{"compound": "bare W(110)", "system": "reaction Hf(OtBu)4 → C16H35HfO4* + H* (by C-H scission; Hf(OtBu)4 = tetrakis(tert-butoxo)hafnium) at a full inhibitor layer of bis(dimethylamino)dimethylsilane (bound by SiMe2(NMe2)2 → SiC4H12N* + C2H6N*; 1.3 per nm²), less one molecule per cell,, 1.48 nm² cell", "method": "optB88-vdW//r2SCAN+rVV10", "remark": "not checked against measurements; crowded by its periodic images", "energy barrier with respect to the adsorbed state [eV]": 0.88}
{"compound": "SiBrI2* → SiBrI* + I* on the Si/Ti-terminated C54-TiSi2(131) surface (lattice parameters a < b < c)", "method": "rev-vdW-DF2", "remark": "this method missed its lab check", "E_a from the adsorbed reactant [eV]": 0.03}
{"compound": "freestanding (001)-oriented HfO2 thin film 6 cation layers thick, cut from the ferroelectric orthorhombic Pca2_1 phase", "system": "polar axis c, at -1.5% biaxial strain, with 1 × (OH⁻ added on the positive face and H⁺ added on the negative face) per 25 Å² cell", "method": "r2SCAN+rVV10", "remark": "not checked against measurements", "mean bond distance from O to its 2 nearest-neighbor cations at the surface the polarization points away from [Å]": 2.00, "average partial charge (Bader) of O with cation coordination number 2 at the negative polar surface [e]": -1.25, "mean bond distance from O to its 3 nearest-neighbor cations at the surface the polarization points away from [Å]": 2.15, "average partial charge (Bader) of O with cation coordination number 3 at the negative polar surface [e]": -1.35, "⟨d(M–OH)⟩ for μ_2-OH on the P− face [Å]": 2.16, "average Bader charge q_B of OH bridging 2 cations on the negatively polarised face [e]": -0.68}
{"compound": "(0001) face of beta-Si3N4 carrying 6.0 NH2 sites and 6.0 NH sites per nm²", "system": "band of the symmetric N-H stretch of weakly hydrogen-bonded NH2 bonded to Si (the lower in wavenumber of 2 such; 2 modes per cell) at the reacting site after the step N-H* + MoCl5 → N-MoCl4* + HCl, 1.5 nm² cell", "method": "r2SCAN+rVV10", "remark": "such values missed their lab check in r2SCAN+rVV10; the product may have lower forms; rough for a hydrogen-bonded group", "anharmonic vibrational frequency in the Morse approximation [cm⁻¹]": 3280}
{"compound": "amorphous indium zinc oxide with an atomic In:Zn ratio of 1:5", "system": "O atom (bonded to 1 In and 3 Zn; 3.12 Å from the defect) at interstitial H (charge -1; as H on metal; nearest metals Zn at 1.6 Å, In at 2.1 Å, Zn at 2.6 Å, Zn at 3.2 Å and Zn at 3.2 Å)", "method": "LAK on r2SCAN geometries", "remark": "such values missed their lab check; a learned potential made the glass; usually not the lowest form at this charge", "C_Q (e²qQ/h) of ¹⁷O [MHz]": -1.40}
{"compound": "perovskite phase of DyAlO3", "system": "stress-free, space group Pnma", "method": "r2SCAN+rVV10", "remark": "not checked against measurements", "average bond length at the Dy sites [Å]": 2.364, "shortest Dy bond length [Å]": 2.244, "effective number of nearest neighbors around Dy": 7.5, "maximum atomic displacement of Dy relative to its ideal position [Å]": 0.28, "average bond length at the Al sites [Å]": 1.901, "shortest Al bond length [Å]": 1.894}
{"compound": "YF3 (bulk)", "space_group": "Pnma", "system": "etch reaction YF3(s) + 2 HNMe2(g) → YF(NMe2)2(g) + 2 HF(g)", "method": "HSE06-D3(BJ)//r2SCAN+rVV10", "remark": "only r2SCAN+rVV10 has a lab check's verdict", "net reaction energy per atom removed [eV]": 7.22}
{"compound": "V_O defect in amorphous InGaZnO4 with a low density of 5.24 g/cm³", "system": "168-atom sample no. 1", "method": "r2SCAN + transition-state theory", "remark": "a learned potential made the glass; not checked against measurements; corrected for the glass's own relaxation", "log10 of the defect diffusion coefficient in cm²/s at 100 °C, with the Fermi level at the CBM and trapping at charge 0": -18.8, "log10 of the defect diffusion coefficient in cm²/s at 200 °C, with the Fermi level at the CBM and trapping at charge 0": -15.2, "log10 of the defect diffusion coefficient in cm²/s at 300 °C, with the Fermi level at the CBM and trapping at charge 0": -13.0, "log10 of the defect diffusion coefficient in cm²/s at 400 °C, with the Fermi level at the CBM and trapping at charge 0": -11.5}
{"compound": "gaseous WFCl5⁻", "system": "doublet, anion of: pentachlorofluorotungsten", "method": "ωB97X-D3(BJ)", "zero-point energy [eV]": 0.232, "lowest normal-mode frequency (harmonic) [cm⁻¹]": 84, "highest harmonic vibrational frequency [cm⁻¹]": 657}
{"compound": "the aqueous cleavage of the Si-N bond of Si(NHSiH3)2F-NHSiH3 (a cluster model of silicon nitride) by HF with acetic acid", "system": "3 further explicit waters, etchant at 1 mol/L, its parts already together, associative path", "method": "ωB97M-V/C-PCM//B3LYP-D4", "remark": "this method missed its lab check; ωB97M-V's Si-N barriers are far below those from measured etch rates", "Gibbs free energy barrier at 25 °C (largest rise from the reactants or any preceding minimum) [kJ mol⁻¹]": 58.7, "common logarithm of the transition-state theory (TST) rate per bond per second with 1 molar pre-associated etchant at 25 °C": 2.5}
{"compound": "the aqueous cleavage of the Ge-O bond of Ge(OGeH3)(OH)2-OGeH3 (a cluster model of GeO2) by water", "system": "3 further explicit waters, in pure water, associative path", "method": "ωB97M-V/SMD//B3LYP-D4", "remark": "this method missed its lab check", "relative electronic energy of intermediate 3 (adduct, separated reactants as zero) [kJ mol⁻¹]": -26.0, "TS4 electronic energy relative to infinitely separated reactants (Ge-O bond scission) [kJ mol⁻¹]": -22.8, "ΔE_elec of the product complex vs. separated reactants [kJ mol⁻¹]": -34.6}
{"compound": "bare Cu(111)", "system": "reaction W(CO)6 → W(CO)5* + CO* (dissociative adsorption), 0.88 nm² cell", "method": "RPBE//r2SCAN+rVV10", "remark": "r2SCAN+rVV10 missed its lab check on barriers; a barrierless path may exist", "activation energy with respect to the adsorbed reactant [eV]": 0.07, "TS energy vs. separated reactants [eV]": 2.01, "backward reaction barrier [eV]": 1.27, "energetic span of the reaction path (largest rise from any state to a later one) [eV]": 2.01}
{"compound": "NH2/H-terminated Si(100)-(2×1) (one of each per dimer, all NH2 on the same side of the dimer row)", "system": "surface Si atom (bonded to 3 Si, and to Cl of the adsorbate; 1.8 Å below the adsorbate-free surface's top heavy atom) beside reacted Cl2 (split into Cl (on Si) and Cl (with no bond to the surface)), coverage 0.85 per nm²", "method": "r2SCAN+rVV10", "remark": "other products may be lower", "shortest Si–Si bond length [Å]": 2.34, "maximum bond distance r_max(Si–Si) [Å]": 2.44, "Si–Cl(ads) bond length [Å]": 2.12}
{"compound": "amorphous In-Ga-Zn oxide (In:Ga:Zn = 1:3:6)", "system": "O atom (bonded to 1 Ga and 2 Zn; to 1 Ga and 3 Zn without the defect; 1.42 Å from the defect) at an O vacancy (charge +2; the missing O was bonded to 1 Ga and 3 Zn; nearest metals Ga at 2.1 Å, Zn at 2.4 Å, Zn at 2.4 Å, Zn at 2.6 Å and Zn at 2.9 Å)", "method": "r2SCAN", "remark": "such values missed their lab check; a learned potential made the glass; includes a lasting rearrangement of the glass", "C_Q (e²qQ/h) of ¹⁷O [MHz]": 4.61, "EFG asymmetry parameter η": 0.27}
{"compound": "gaseous CF2CO", "system": "10 Pa in 100 Pa of N2", "method": "unimolecular rate theory on r2SCAN-D4//PBE0-D3(BJ)", "remark": "the same calculation in ωB97M-V missed its lab check on main-group rates; faster routes may be missing", "log k upper limit (base 10, k in s⁻¹) for total one-step unimolecular decomposition at 100 °C": 3.1, "log k upper limit (base 10, k in s⁻¹) for total one-step unimolecular decomposition at 200 °C": 4.4, "log k upper limit (base 10, k in s⁻¹) for total one-step unimolecular decomposition at 300 °C": 5.1, "log k upper limit (base 10, k in s⁻¹) for total one-step unimolecular decomposition at 400 °C": 5.6}
{"compound": "elementary step CHCHCHCHC* + O* → CHCHCCHC* + OH* on Co(0001)", "method": "harmonic transition-state theory on optB88-vdW//rev-vdW-DF2", "remark": "the same calculation in rev-vdW-DF2 missed its lab check on barriers", "base-10 logarithm of the per-site forward rate constant in s⁻¹ at 200 °C and unit coverages": -0.8, "base-10 logarithm of the per-site forward rate constant in s⁻¹ at 300 °C and unit coverages": 1.6, "base-10 logarithm of the per-site forward rate constant in s⁻¹ at 400 °C and unit coverages": 3.4, "log10 of the reverse rate constant in s⁻¹ at 300 °C, per site at unit coverages": 4.9}
{"compound": "a-InGaZnO (In:Ga:Zn = 2:1:2)", "system": "O atom (bonded to 1 In and 2 Ga; 2.96 Å from the defect) at an O vacancy holding one H (charge -1; as H on metal; the missing O was bonded to 1 In, 1 Ga and 1 Zn; nearest metals Ga at 1.9 Å, Zn at 1.9 Å, In at 2.2 Å, In at 3.5 Å and Ga at 3.5 Å)", "method": "HSE06 on r2SCAN geometries", "remark": "such values missed their lab check; a learned potential made the glass; it may ionize in a larger cell; metals trap two of the electrons, and in HSE06 such forms are almost never as stable as charge +1", "C_Q (e²qQ/h) of ¹⁷O [MHz]": -3.50}
{"compound": "single Cl atom adsorbed on free-standing puckered SnS monolayer", "method": "r2SCAN+rVV10", "remark": "not checked against measurements", "E^f[D^0] with Cl2(g) as the reservoir [eV]": -0.97}
{"compound": "unsupported 5-cation-layer Hf0.5Zr0.5O2 (101) slab cleaved from the tetragonal P42/nmc phase", "system": "indexed on a 3.6 × 3.6 × 5.2 Å cell, Hf and Zr in alternate planes, at -1.5% biaxial strain, bare", "method": "r2SCAN+rVV10", "remark": "not checked against measurements", "mean bond distance from O to its 3 nearest-neighbor cations at the surface the polarization points away from [Å]": 2.20, "average partial charge (Bader) of O with cation coordination number 3 at the negative polar surface [e]": -1.34, "mean bond distance from O to its 4 nearest-neighbor cations at the surface the polarization points away from [Å]": 2.19, "average partial charge (Bader) of O with cation coordination number 4 at the negative polar surface [e]": -1.34}
{"compound": "FeB-type hafnium monosilicide", "space_group": "Pnma", "system": "(111) top surface, current in that plane and perpendicular to [01-1], single crystal with fully diffuse surfaces", "method": "r2SCAN + a Boltzmann size-effect model", "remark": "not checked against measurements; its bulk resistivity comes from a calculation that missed its lab check", "295 K resistivity of a square nanowire, 5 nm × 5 nm cross-section [uOhm cm]": 81.6, "295 K resistivity of a square nanowire, 10 nm × 10 nm cross-section [uOhm cm]": 49.8, "295 K resistivity of a square nanowire, 20 nm × 20 nm cross-section [uOhm cm]": 33.6}
{"compound": "Mo(110) (clean surface)", "system": "reaction [C5H7O2]* + Ru(EtCp)2 → EtCp* + [C5H7O2]Ru(EtCp)* (Ru(EtCp)2 = bis(ethylcyclopentadienyl)ruthenium) at a full inhibitor layer of acetylacetone (enol) (bound by Hacac → C5H7O2* + ½ H2; 3.3 per nm²), 1.54 nm² cell, gas at 10 Pa", "method": "transition-state theory on r2SCAN+rVV10", "remark": "not checked against measurements; from a constrained structure, not a true saddle; the final products' energy is unknown; with estimated vibrations", "log10(net TOF / s⁻¹) at 150 °C, without competing reactions": -57.2, "log10(net TOF / s⁻¹) at 250 °C, without competing reactions": -46.6, "log10(net TOF / s⁻¹) at 350 °C, without competing reactions": -39.3}
{"compound": "Lu-doped wurtzite GaN with Lu on 8.33% of cation sites", "system": "(0001) film at +1% biaxial strain, one quasi-random Ga44Lu4N48 cell", "method": "LDA", "remark": "the same calculation in r2SCAN+rVV10 missed its lab check", "in-plane optical dielectric constant (perpendicular to c)": 5.90, "electronic contribution-only relative permittivity ε_∞,33, 3 ∥ c": 6.02}
{"compound": "CH3NH2(ads) → CH3(ads) + NH2(ads) on hexagonal MoSi2(10-11) (Si termination)", "method": "rev-vdW-DF2", "length of the breaking C-N bond in the transition state [Å]": 2.11, "ν_imag of the transition state (magnitude, slab frozen) [cm⁻¹]": 569, "q_Bader(ads) at the TS [e]": -0.40, "E_ZPE(TS) − E_ZPE(IS) [eV]": -0.15}
{"compound": "α-cristobalite SiO2(101) with 4.9 single silanols per nm²", "system": "etch step (*O)GeF3 + HCl(g) → *OH + GeClF3(g) (HCl breaking the last Ge-O back bond; once the site has reacted with 2 HF; Ge in place of the reacting Si atom; the site also has a dative bond to *OH), 1.63 nm² cell", "method": "transition-state theory on HSE06-D3(BJ)//r2SCAN+rVV10 with a ωB97M-V cluster correction", "remark": "r2SCAN+rVV10 missed its lab check on barriers", "log10(r/s⁻¹) for barrier crossing per vacant site from the gas at 1 Torr and 25 °C": -10.8, "log10(r/s⁻¹) for barrier crossing per vacant site from the gas at 1 Torr and 250 °C": -5.1, "log10(r/s⁻¹) for barrier crossing per vacant site from the gas at 1 Torr and 600 °C": -1.9, "log₁₀[k(25 °C)/s⁻¹] for reaction from the adsorbed complex": -7.5, "log₁₀[k(250 °C)/s⁻¹] for reaction from the adsorbed complex": 0.9, "log₁₀[k(600 °C)/s⁻¹] for reaction from the adsorbed complex": 5.4}